First-principles data

Calculations on P at an interstitial site in hafnon (hafnium silicate) (in the lowest-energy configuration along its migration path) with HSE06 hybrid DFT (remark: not checked against measurements) yield a relaxation volume (charge -1, Fermi level at the valence band top) of 15.3 Å³ and a relaxation volume (charge -1, Fermi level at the conduction band bottom) of 11.3 Å³.
Calculations on the reaction O-H* + Hf(MeCp)2Me(OMe) → O-Hf(MeCp)2Me* + MeOH (Hf(MeCp)2Me(OMe) = methoxo(methyl)bis(methylcyclopentadienyl)hafnium) at a full inhibitor layer of (dimethylamino)trimethylsilane (bound by SiMe3(NMe2) + H* → SiC3H9* + C2H7N; 2.5 per nm²) on amorphous HfO2 with 6.7 OH per nm² (1.19 nm² cell, gas at 10 Pa) with transition-state theory on r2SCAN+rVV10 (remark: not checked against measurements; a surface atom is drawn up, over an unknown barrier; an unconfirmed saddle; one patch of a glass that a learned potential made; with estimated vibrations) yield a Arrhenius activation energy of the reaction from the adsorbed state (250 °C) of 2.33 eV, a log10 of the prefactor of the reaction from the adsorbed state in s⁻¹ (250 °C) of 10.8, a log10 of the rate constant of the reaction from the adsorbed state in s⁻¹ (250 °C) of -11.6, a log10 of the reverse rate constant in s⁻¹ (250 °C) of 10.1 and a log10 of the reaction probability per collision (250 °C) of -23.5.
With HSE06 (relaxed in HSE06), we obtain for one H sitting in an O vacancy of amorphous In-Ga oxide having In:Ga = 1:1 (remark: a learned potential made the glass; not checked against measurements; in r2SCAN it would probably ionise first at some sites) a standard deviation over sites of the lowest single-hop barrier (charge +1, from H on metal to a hydroxyl) of 0.30 eV and a standard deviation over sites of the lowest single-hop barrier (charge +1, H moves among the metals) of 0.75 eV.
With r2SCAN+rVV10, we obtain for pseudomorphic Fe on Rh(111) (2 monolayers) (remark: the slab's magnetism may be an artefact) a work function of 4.67 eV, a shortest distance from the first layer to substrate Rh of 2.57 Å, a Bader charge per atom of the first layer of 0.28 e, a magnitude of the top layer's Hirshfeld spin moment per atom of 3.04 μB and a top layer's d-band centre relative to the Fermi level of -1.46 eV.
Calculations on the gas-phase dissociative ionization e⁻ + MoMeCl3 → MoCl3⁺ + CH3 + 2 e⁻ with ωB97M-V//ωB97X-D3(BJ) (remark: not checked against measurements) yield a thermochemical threshold energy at 0 K of 11.33 eV.
Calculations on the reaction [C4H12NSi]H* + Ru(EtCp)2 → [C4H12NSi]Ru(EtCp)* + EtCpH (Ru(EtCp)2 = bis(ethylcyclopentadienyl)ruthenium) at a full inhibitor layer of bis(dimethylamino)dimethylsilane (bound by SiMe2(NMe2)2 + 2 H* → SiC4H13N* + C2H7N; 2.0 per nm²), less one molecule per cell, on OH-terminated a-WO3 (4.1 OH/nm²) as a model for tungsten native oxide (1.46 nm² supercell) with r2SCAN+rVV10 (remark: not checked against measurements; a structure isn't fully relaxed; one patch of a glass that a learned potential made) yield a reaction energy (from the separated reactants to the separated products) of 2.09 eV.
Calculations on Y3Ge5 [Fdd2, orthorhombic] (structure optimized with r2SCAN, axes chosen so that b > c > a) with HSE06 hybrid DFT yield a ballistic conductance per area (across the (111) plane) of 0.233 ×10¹⁵ S/m².
With r2SCAN meta-GGA, we obtain for GaN (gallium nitride) [P63mc, hexagonal] (hexagonal wurtzite, hydrostatic expansion) a shortest Ga-N distance (among the unstrained crystal's neighbours, at the highest stress) of 2.17 Å and a longest Ga-N distance (among the unstrained crystal's neighbours, at the highest stress) of 2.27 Å.
With BEEF-vdW on rev-vdW-DF2 geometries, we obtain for an ordered monolayer of the amine C8H19N (R-NH2 → RNH2*, R = octyl) on clean Mo(110) (remark: this kind of calculation missed its lab check) a packing density with the lowest energy per molecule (out of 3.58, 4.09 and 4.77) of 3.58 molecules/nm².
Calculations on the gas-phase dissociative electron attachment e⁻ + Mg(NHMe)2 → Mg(NHMe) + NHMe⁻ with B2GP-PLYP-D3(BJ)//ωB97X-D3(BJ) (remark: not checked against measurements) yield a thermochemical threshold energy at 0 K of 2.77 eV.
With r2SCAN meta-GGA, we obtain for an O vacancy with added F near the interface of SiO2 on the polar faces of GaN (0.7 Å into the amorphous SiO2 from interface 1, the Ga face, (0001), of GaN against SiO2) (remark: one site in one model; one charge is only metastable; the same calculation in HSE06 missed its lab check) a transition level above valence band of GaN (0/-1) of 2.87 eV.
Calculations on Sn in place of one Ru atom 0.2 Å below the Ru/Si-terminated CsCl-type RuSi(110) surface (Sn relaxes off the site) with rev-vdW-DF2 (remark: this method missed its lab check on pure metals) yield a substitution energy (Sn taken from solid α-Sn, Ru returned to solid Ru) of 1.15 eV and a segregation energy (from the like site 4.2 Å deep, negative if this site is favored) of -3.62 eV.
With r2SCAN+rVV10//rev-vdW-DF2, we obtain for the surface step HCl* + O* → OH* + Cl* over Al/Sc-terminated Al3Sc(111) (remark: not checked against measurements) a reaction energy (each species adsorbed separately) of -0.75 eV.
Calculations on an O vacancy holding one H in amorphous Ga-Zn oxide (Ga:Zn = 1:1) (charge +1, with H bonded to Zn at 1.61 Å, Ga at 2.03 Å, and 2.52 Å from the nearest O) with r2SCAN meta-GGA (remark: a learned potential made the glass; this method's wavenumbers just missed their lab check) yield a highest harmonic wavenumber of H of 1643 cm-1 and a Bader charge of H of -0.47 e.
Calculations on InI3 on α-cristobalite SiO2(101) with 4.9 single silanols per nm² (non-dissociative adsorption, θ = 0.61 nm⁻²) with RPBE-D3//r2SCAN+rVV10 (remark: the same calculation in r2SCAN+rVV10 missed its lab check; counts from the monomer, though the vapour can be largely dimers) yield an adsorption energy (negative if bound) of -0.92 eV.
With rev-vdW-DF2, we obtain for Si(CH3)3_ads on copper (111) a net Bader charge on the adsorbate of 0.04 e, a work function change on adsorption (one adsorbate per 0.9 nm²) of -0.54 eV and a highest harmonic wavenumber of the adsorbate of 3016 cm-1.
Calculations on SnCdCa [P-62m, hexagonal] (crystal structure from r2SCAN) with r2SCAN+SOC yield a mean Fermi velocity of 4.20 ×10⁵ m/s.
With HSE06 hybrid DFT, we obtain for substitutional vanadium in diamond (carbon) (lowest-energy structure taken separately for each charge) a transition level above the valence band top at a hydrostatic volume change of -1.5% (+1/0) of 1.415 eV, a transition level above the valence band top at a hydrostatic volume change of +1.5% (+1/0) of 1.296 eV, a transition level above the valence band top at -2% biaxial strain in the (001) plane in the most favourable orientation (+1/0) of 1.198 eV, a transition level above the valence band top at +2% biaxial strain in the (001) plane in the most favourable orientation (+1/0) of 0.886 eV, a transition level above the valence band top at -1% strain under uniaxial stress along [110] in the most favourable orientation (+1/0) of 1.391 eV and a transition level above the valence band top at +1% strain under uniaxial stress along [110] in the most favourable orientation (+1/0) of 1.331 eV.
With ωB97M-V//ωB97X-D3(BJ), we obtain for the gas-phase dissociation SnCl3(OAc)⁻ → SnCl2(OAc)⁻ (rearranged) + Cl (remark: not checked against measurements) a dissociation energy at 0 K of 1.97 eV.
With B3LYP-D4/C-PCM, we obtain for the first transition state in the aqueous oxidation of the Ge-Si bond of Ge(OSiH3)2(SiH3)-SiH3 (a cluster model of SiGe under its native oxide) by H2O2 (3 further explicit waters, etchant at 1 mol/L, multistep oxidation; at this point: Si-O forms, Ge-Si breaks and H transfer) a Ge-Si distance (bond to the leaving group) of 2.595 Å and a magnitude of the imaginary frequency of 176 cm-1.
Calculations on one HF molecule in Si4O5N2 in the amorphous state (in the ring of 8 Si, 3 N and 5 O forming one cell's limiting constriction, whose centre lies 1.91 Å from the nearest atom of the undistorted network, shortest contact 1.80 Å for H···O) with transition-state theory on r2SCAN+rVV10 (remark: not checked against measurements; a learned potential made the glass; for the intact gas, which may also react with the glass; uncertain by an order of magnitude or more; a real film may be far more permeable) yield a log10 of the permeability in mol/(m s Pa) (that cell's, dilute gas, 200 °C) of -21.8, a log10 of the permeability in mol/(m s Pa) (that cell's, dilute gas, 400 °C) of -19.8 and a log10 of the permeability in mol/(m s Pa) (that cell's, dilute gas, 900 °C) of -17.7.
Calculations on CNH2_ads → CNH_ads + H_ads on silicon-terminated Mo3Si(110) with harmonic transition-state theory on RPBE//rev-vdW-DF2 yield a log10 of the forward rate constant in s⁻¹ (200 °C) of 3.4, a log10 of the forward rate constant in s⁻¹ (300 °C) of 5.2, a log10 of the forward rate constant in s⁻¹ (400 °C) of 6.4 and a log10 of the backward rate constant in s⁻¹ (300 °C, per site at unit coverages) of 4.7.
With PBE0-D3(BJ)//ωB97X-D3(BJ), we obtain for the gas-phase dissociative ionization e⁻ + Co(MeCp)(CO)2 → Co(CO)2⁺ + MeCp + 2 e⁻ (remark: not checked against measurements) a thermochemical threshold energy at 0 K of 10.20 eV.
With transition-state theory on r2SCAN+rVV10, we obtain for a single Au adatom on Ru(0001) (remark: this method missed its lab check on barriers; the program warned about an electronic state) a rate per path of hopping in the easiest direction (25 °C) of 1.4e+10 s⁻¹ and a rate per path of hopping in the easiest direction (100 °C) of 3.3e+10 s⁻¹.